First-principles data

- clean m-HfO2(001), O atom (bonded to 2 H, and to 2 Hf of the surface; donating an H bond to O) of intact adsorbed H2O, surface coverage 0.95 nm⁻²: r2SCAN on r2SCAN+rVV10 geometries (remark: the surface is metastable, as it has a lower form; at best metastable, as a reacted form is lower) Bader effective charge of oxygen in the ground state -1.38 e, final-state partial charge on O from Bader analysis, including the charge of the core hole -0.89 e, core-hole-induced increase in the adsorbate's Bader electron count (overestimates CT) 0.26
- A-type lanthanum sesquioxide, Hf–Sr complex (Hf_La–Sr_La), charge state -2, at the O site coordinated by 4 La at 2.37–2.45 Å: r2SCAN meta-GGA ⟨q_Bader⟩ over 2 O atoms at 3.1 Å from the defect centre -1.41 e, net Bader charge of one oxygen atom located 3.5 Å from the centre of the defect -1.42 e, net Bader charge of one lanthanum atom located 3.7 Å from the centre of the defect 1.94 e, ⟨q_Bader⟩ over 2 O atoms at 3.9 Å from the defect centre -1.42 e, net Bader charge of one lanthanum atom located 4.1 Å from the centre of the defect 2.07 e, net Bader charge of one lanthanum atom located 4.7 Å from the centre of the defect 2.08 e
- clean surface of Al2O3 in the amorphous phase, surface O atom (bonded to 2 Al, and to Ga of the adsorbate; level with the adsorbate-free surface's top heavy atom) beside intact adsorbed GaMe3, surface coverage 0.90 nm⁻²: r2SCAN on r2SCAN+rVV10 geometries (remark: one small patch, and a learned potential made the glass; partly dissociated, with a bond stretched by over 18%; at best metastable, as a reacted form is lower) Bader effective charge of oxygen in the ground state -1.55 e, final-state partial charge on O from Bader analysis, including the charge of the core hole -0.90 e
- monoclinic ZrO2 (P21/c), C on O's site next to Ga on Zr's site, charge +3, on the O site with 3 Zr at 2.05 to 2.16 Å: r2SCAN meta-GGA ⟨q_Bader⟩ over 2 O atoms at 1.9 Å from the defect centre -1.31 e, net Bader charge of one oxygen atom located 2.1 Å from the centre of the defect -1.37 e, net Bader charge of one oxygen atom located 2.4 Å from the centre of the defect -1.34 e, net Bader charge of one oxygen atom located 2.8 Å from the centre of the defect -1.36 e, net Bader charge of one oxygen atom located 2.9 Å from the centre of the defect -1.33 e, net Bader charge of one zirconium atom located 3.0 Å from the centre of the defect 2.60 e
- α-cristobalite SiO2 (101) with silanol number αOH = 4.9 nm⁻² (single silanols), surface O atom (bonded to Si, and to Al of the adsorbate; 0.3 Å below the adsorbate-free surface's top heavy atom) beside the adsorbed product of the step O-AlMeCl* + O3 → O-AlCl(CH2-OOOH)* (earlier: AlMe2Cl monomer binds at O-H and loses Me as CH4), surface coverage 0.61 nm⁻²: r2SCAN on r2SCAN+rVV10 geometries (remark: the product may have lower forms) Bader effective charge of oxygen in the ground state -1.63 e, final-state partial charge on O from Bader analysis, including the charge of the core hole -0.89 e
- amorphous Si3N4 with areal densities of 4.3 × 10¹⁴ NH2/cm² and 4.3 × 10¹⁴ NH/cm², O atom (in a molecule with no bond to the surface; bonded to C; accepting an H bond from N) of intact adsorbed acetic acid, surface coverage 0.86 nm⁻²: r2SCAN on r2SCAN+rVV10 geometries (remark: one small patch, and a learned potential made the glass; the surface is metastable, as it has a lower form) Bader effective charge of oxygen in the ground state -1.23 e, final-state partial charge on O from Bader analysis, including the charge of the core hole -0.69 e, core-hole-induced increase in the adsorbate's Bader electron count (overestimates CT) 0.14
- anatase TiO2(001) hydroxylated to 4.7 terminal OH groups/nm², surface O atom (bonded to Ti, and to Al of the adsorbate; 0.1 Å below the adsorbate-free surface's top heavy atom) beside the adsorbed product of the step O-H* + AlMe2(OiPr) → O-AlMe(OiPr)* + CH4, surface coverage 0.78 nm⁻²: r2SCAN on r2SCAN+rVV10 geometries (remark: the real surface's full reconstruction is left out; the product may have lower forms) Bader effective charge of oxygen in the ground state -1.25 e, final-state partial charge on O from Bader analysis, including the charge of the core hole -0.76 e
- adsorbate-free wurtzite-type ZnO(10-10), surface O atom (bonded to H and 3 Zn; 0.1 Å below the adsorbate-free surface's top heavy atom) beside reacted acetylacetone (enol) (split into C5H7O2 (on Zn) and H (on O)), surface coverage 0.75 nm⁻²: r2SCAN on r2SCAN+rVV10 geometries (remark: other products may be lower) Bader effective charge of oxygen in the ground state -1.29 e, final-state partial charge on O from Bader analysis, including the charge of the core hole -0.84 e
- Ge(100)-(2×1) slab with one SH at the same end of every dimer in a row and one H at the opposite end, O atom (in ClMoO2; bonded to Mo; one of 2 alike) of the adsorbed product of the step S-H* + MoO2Cl2 → S-MoO2Cl* + HCl, surface coverage 0.78 nm⁻²: r2SCAN on r2SCAN+rVV10 geometries (remark: the product may have lower forms) Bader effective charge of oxygen in the ground state -0.88 e
- hydroxyl-terminated bixbyite In2O3(111) with 3.4 bridging OH groups per square nanometer, surface O atom (bonded to In, and to Ta of the adsorbate; 0.3 Å above the adsorbate-free surface's top heavy atom) beside the adsorbed product of the step O-H* + Ta(NMe2)5 → O-Ta(NMe2)4* + HNMe2, surface coverage 0.56 nm⁻²: r2SCAN on r2SCAN+rVV10 geometries (remark: the product may have lower forms) Bader effective charge of oxygen in the ground state -1.15 e, final-state partial charge on O from Bader analysis, including the charge of the core hole -0.72 e